Computed values

EAM (force field) gives Cu2AuAl (Fm-3m) (remark: without LO-TO splitting) a top zone-centre optical mode of 237 1/cm.